Calculated properties

1. Cd2Hg3S2Te3 in Cm, monoclinic: r2SCAN meta-GGA length of lattice vector a 23.21 Å, lattice parameter b 4.461 Å, cell length c 6.259 Å, calculated density 6.772 g/cc, avg. NN distance r_NN 2.673 Å, cell angle beta (conventional cell) 105.5 °
2. IrGeTe4 in P2/m: r2SCAN+rVV10 calculated density 8.421 g/cc, avg. NN distance r_NN 2.676 Å, length of lattice vector a 5.438 Å, lattice parameter b 4.010 Å, cell length c 7.013 Å, cell angle beta (conventional cell) 91.45 °